DFT results

PBE0-D3(BJ)/SMD//B3LYP-D4 with no outer waters gives the aqueous conversion of [Zr(C6H12NO3)(OH)(H2O)] (distorted octahedral, singlet, ligand bound by 3 alcohol O and 1 amine N) to [Zr(C6H12NO3)(OH)] (trigonal bipyramidal, singlet, ligand bound by 3 alcohol O and 1 amine N) (balanced by liquid water; ligand, in any protonation state: triethanolamine) (remark: not checked against measurements) a Gibbs energy change under standard-state conditions at 25 °C of -8.4 kJ/mol. r²SCAN predicts that polar orthorhombic (Pca21) HfO2 with Nd on 6.25% of the cation sites and compensating vacancies on 1.56% of the O sites (clamped to the polar phase's (111) plane at +2% biaxial strain, in its own lowest orientation, one quasi-random Hf30Nd2O63 cell) (remark: not checked against measurements) has an energy above the polar Pca2_1 film of 0.0 meV per formula unit.